DFT (r2SCAN) run on Mo3Ni11C2 (Cmmm), (010) surface finished: surface formation energy = 0.9 J/m^2
DFT (r2SCAN) run on garnet-type Ca3Zn3Te2O12, (100)-oriented surface (remark: may be polar) finished: surface formation energy = 1.6 J/m^2
r²SCAN+rVV10 run on O4 Sn1 V1 (Cmmm), (201)-oriented surface finished: surface formation energy = 1.0 J/m^2
r²SCAN+U+rVV10 run on Mo2 O8 Ta1 (Cm), (11-2)-oriented surface finished: surface formation energy = 0.6 J/m^2
DFT (r2SCAN) run on Co1 Ti1 Zn2 (I4/mmm), (112)-oriented surface (remark: perhaps lowered by a distortion) finished: surface formation energy = 1.8 J/m^2
r²SCAN+rVV10 run on In31 Nb1 Se32 (R3m), (0001)-oriented surface finished: surface formation energy = 0.1 J/m^2
DFT (r2SCAN) run on aluminium selenide (Cc), (110)-oriented surface (remark: perhaps lowered by a distortion) finished: surface formation energy = 0.5 J/m^2
DFT-PBEsol run on Ba1 P4 Pa2 (I-42d), (310)-oriented surface finished: surface formation energy = 1.0 J/m^2
r²SCAN+D4 run on rhombohedral bismuth(III) telluride (R-3m), (0001)-oriented surface finished: surface formation energy = 0.1 J/m^2
DFT (r2SCAN) run on Na3RhAu2Sn3 (P-62m), (21-30) surface finished: surface formation energy = 0.7 J/m^2
DFT (r2SCAN) run on Bi6RuO12 (P-1), (1-10) surface finished: surface formation energy = 0.3 J/m^2
r²SCAN+rVV10 run on Mg10 Sb2 Te7 (Imm2), (332)-oriented surface finished: surface formation energy = 0.5 J/m^2
DFT (r2SCAN) run on Ca4 Ga6 O14 (Fmm2), (131)-oriented surface finished: surface formation energy = 1.1 J/m^2
r²SCAN+rVV10 run on Hf1 S1 Se2 (P2_1/m), (102)-oriented surface finished: surface formation energy = 0.3 J/m^2
DFT (r2SCAN) run on C7 Ta8 Zr3 (C2/m), (40-1)-oriented surface finished: surface formation energy = 2.5 J/m^2
DFT (r2SCAN) run on tetragonal Mo5Si3 (I4/mcm), (100) surface finished: surface formation energy = 2.5 J/m^2